Calculated properties

a mean-field microkinetic model on rev-vdW-DF2 (worse than guessing on published processes) predicts that thermal ALD of Rh on Rh(111) from RhF6, then Si2H6 (doses: 10 Pa for 2 s then 100 Pa for 10 s, with 5 s purges) (remark: this model missed its lab check; some by-products' volatility is assumed; saturation is unsure, as dense layers rebuild the surface; the precursor may go on decomposing, so the real window may end far lower; the film may be impure; by-products leave only because the model's crowding weakens their binding) has a maximum deposition temperature within the ALD window, scanned from 50 to 400 °C of 400 °C.